First-principles data

- BaBeO$_2$ in P3$_1$21, No. 152: r2SCAN with spin–orbit coupling valence-band spin splitting 36 meV, conduction-band spin splitting 4 meV